Calculated properties

amorphous 2:3:1 indium-gallium-zinc oxide, Zn atom (bonded to 4 O; 3.73 Å from the defect) at an O vacancy holding one H (charge -1; as H on metal; the missing O was bonded to 1 In and 2 Ga; nearest metals Ga at 1.8 Å, Ga at 1.8 Å, In at 2.1 Å, Ga at 3.6 Å and Ga at 3.6 Å) by r2SCAN (remark: such values missed their lab check; a learned potential made the glass; it may ionize in a larger cell; metals trap two of the electrons, and in HSE06 such forms are almost never as stable as charge +1) => zinc-67 quadrupolar coupling C_Q 21.2 MHz, asymmetry parameter of the nuclear quadrupole interaction 0.45